crystal & system & theory & remark & thermochemical onset at 0 K [eV] \\
\hline
fragmentation of the vapor-phase tetrahydrofuran complex LaCl$_{3}$(C4H8O) on electron capture into Cl⁻ and LaCl$_{2}$(C4H8O) & thf: tetrahydrofuran & r2SCAN-D4//ωB97X-D3(BJ) & not checked against measurements & 1.97 \\
gas-phase dissociative ionization e⁻ + Mo(vtms)(CO)5 → Mo(vtms)(CO)4 + CO⁺ + 2 e⁻ & vtms: vinyltrimethylsilane & r2SCAN-D4//ωB97X-D3(BJ) & not checked against measurements; a structure keeps a stray imaginary mode & 15.23 \\
gas-phase dissociative electron attachment e⁻ + TeH(NHtBu) → Te(NHtBu)⁻ + H & - & r2SCAN-D4//ωB97X-D3(BJ) & not checked against measurements & 0.95 \\
gas-phase dissociative ionization e⁻ + FeCp(SiH3)(CO)2 → Fe(SiH3)(CO)2⁺ (rearranged) + Cp + 2 e⁻ & - & B2GP-PLYP-D3(BJ)//ωB97X-D3(BJ) & not checked against measurements; the double hybrid and the other functionals disagree & 12.92 \\
gas-phase dissociative ionization e⁻ + CoCp(thf) → CoCp⁺ + THF + 2 e⁻ & thf: tetrahydrofuran & B2GP-PLYP-D3(BJ)//ωB97X-D3(BJ) & not checked against measurements & 8.23 \\
gas-phase dissociative ionization e⁻ + SbMe2(NHtBu) → SbMe2 + NHtBu⁺ (rearranged) + 2 e⁻ & - & ωB97M-V//ωB97X-D3(BJ) & not checked against measurements & 7.45 \\
gas-phase ion-pair formation e⁻ + Ga(NMe2)3 → Ga(NMe2)2⁻ + NMe2⁺ (rearranged) + e⁻ & - & ωB97M-V//ωB97X-D3(BJ) & not checked against measurements & 7.24 \\
the gas-phase dissociative electron attachment e⁻ + Mn(OH)(acac) → Mn(acac) + OH⁻ & acac: acetylacetonato & PBE0-D3(BJ)//ωB97X-D3(BJ) & not checked against measurements & 2.65 \\
gas-phase dissociative electron attachment e⁻ + Te(NEt2)(OH) → Te(NEt2)⁻ + OH & - & B2GP-PLYP-D3(BJ)//ωB97X-D3(BJ) & not checked against measurements & 1.08 \\
gas-phase ion-pair formation e⁻ + SeH(NMe2) → SeH⁻ + NMe2⁺ (rearranged) + e⁻ & - & CCSD(T)//ωB97X-D3(BJ) & not checked against measurements & 5.66 \\
gas-phase dissociative electron attachment e⁻ + TiCl$_{3}$(Me-amd) → TiCl$_{3}$⁻ + Me-amd & Me-amd: N,N'-dimethylacetamidinato & r2SCAN-D4//ωB97X-D3(BJ) & not checked against measurements & 1.80 \\
process SF$_{5}$Br(g) + e⁻ → SF$_{4}$Br(g) + F⁺(g) + 2e⁻ & - & CCSD(T)//ωB97X-D3(BJ) & not checked against measurements; a species has a lower, rearranged form & 21.71 \\
gas-phase dissociative ionization e⁻ + SiCl3(OSiMe3) → SiCl3 + OSiMe3⁺ (rearranged) + 2 e⁻ & - & CCSD(T)//ωB97X-D3(BJ) & not checked against measurements & 12.02 \\
gas-phase dissociative electron attachment e⁻ + Sb(NEtMe)2(OH) → Sb(NEtMe)2 + OH⁻ & - & B2GP-PLYP-D3(BJ)//ωB97X-D3(BJ) & not checked against measurements & 1.91 \\
gas-phase dissociative electron attachment e⁻ + Ga(OH)(Me-amd)2 → Ga(Me-amd)2 + OH⁻ & Me-amd: N,N'-dimethylacetamidinato & r2SCAN-D4//ωB97X-D3(BJ) & not checked against measurements & 2.81 \\
gas-phase dissociative ionization e⁻ + Pt(vtms)(CO)2 → Pt(vtms)(CO) + CO⁺ + 2 e⁻ & vtms: vinyltrimethylsilane & B2GP-PLYP-D3(BJ)//ωB97X-D3(BJ) & not checked against measurements & 15.41 \\
gas-phase dissociative ionization e⁻ + SeMe(NiPr2) → SeMe⁺ + NiPr2 + 2 e⁻ & - & PBE0-D3(BJ)//ωB97X-D3(BJ) & not checked against measurements & 10.71 \\
gas-phase dissociative ionization e⁻ + Cu(NMe2) → Cu + NMe2⁺ (rearranged) + 2 e⁻ & - & B2GP-PLYP-D3(BJ)//ωB97X-D3(BJ) & not checked against measurements & 7.66 \\
gas-phase ion-pair formation e⁻ + NiMe2(tmeda) → NiMe2⁻ + tmeda⁺ + e⁻ & tmeda: tetramethylethylenediamine & ωB97M-V//ωB97X-D3(BJ) & not checked against measurements & 7.31 \\
gas-phase ion-pair formation e⁻ + CrCp(OH) → CrCp⁺ + OH⁻ + e⁻ & - & PBE0-D3(BJ)//ωB97X-D3(BJ) & not checked against measurements & 9.05 \\
the gas-phase dissociative ionization e⁻ + MgCl(NEtMe) → Mg(NEtMe)⁺ (rearranged) + Cl + 2 e⁻ & - & ωB97M-V//ωB97X-D3(BJ) & not checked against measurements & 11.49 \\
gas-phase dissociative ionization of SbCl$_{3}$(py) forming the SbCl$_{2}$(py)⁺ fragment ion and neutral atomic Cl plus 2 e⁻ & py: pyridine & B2GP-PLYP-D3(BJ)//ωB97X-D3(BJ) & not checked against measurements & 9.32 \\
gas-phase dissociative ionization e⁻ + Hf(NMe2)3 → Hf(NMe2)2 + NMe2⁺ (rearranged) + 2 e⁻ & - & r2SCAN-D4//ωB97X-D3(BJ) & not checked against measurements & 9.91 \\
gas-phase dissociative ionization e⁻ + InCl2(hmds) → InCl(hmds)⁺ + Cl + 2 e⁻ & hmds: bis(trimethylsilyl)amido & ωB97M-V//ωB97X-D3(BJ) & not checked against measurements & 10.53 \\
the gas-phase dissociative electron attachment e⁻ + Ru(allyl)Br(CO) → Ru(allyl)(CO) + Br⁻ & - & CCSD(T)//ωB97X-D3(BJ) & not checked against measurements; some of this molecule's thresholds have a large triples correction & 0.35 \\
Mn(OH)(hfac) + e⁻ → Mn(OH) + hfac⁻ (gas-phase DEA) & hfac: hexafluoroacetylacetonato & ωB97M-V//ωB97X-D3(BJ) & not checked against measurements & 0.73 \\
gas-phase dissociative ionization e⁻ + nacnac → CH3NC(CH3)CHCCH3 + NMe⁺ (rearranged) + 2 e⁻ & parent molecule: the neutral radical of the N,N'-dimethyl-2,4-pentanediiminato ligand & CCSD(T)//ωB97X-D3(BJ) & not checked against measurements & 11.70 \\
gas-phase dissociative electron attachment e⁻ + Zr(OMe)4(NCMe) → Zr(OMe)4⁻ + MeCN & NCMe: acetonitrile & ωB97M-V//ωB97X-D3(BJ) & not checked against measurements & 0.82 \\
gas-phase dissociative ionization e⁻ + TeCl(NHtBu) → Te(NHtBu) + Cl⁺ + 2 e⁻ & - & B2GP-PLYP-D3(BJ)//ωB97X-D3(BJ) & not checked against measurements & 15.59 \\
gas-phase dissociative ionization e⁻ + Mo(C2Me2)(CO)5 → Mo(CO)5 + MeC≡CMe⁺ + 2 e⁻ & C2Me2: 2-butyne & B2GP-PLYP-D3(BJ)//ωB97X-D3(BJ) & not checked against measurements & 10.57 \\
gas-phase ion-pair formation e⁻ + Co(MeCp)(C4H6) → Co(MeCp)⁻ + 1,3-C4H6⁺ + e⁻ & ligand: butadiene & PBE0-D3(BJ)//ωB97X-D3(BJ) & not checked against measurements; the double hybrid and the other functionals disagree & 10.34 \\
gas-phase dissociative ionization e⁻ + IrCp(CO)(thf) → Ir(CO)(thf) + Cp⁺ + 2 e⁻ & thf: tetrahydrofuran & PBE0-D3(BJ)//ωB97X-D3(BJ) & not checked against measurements & 11.10 \\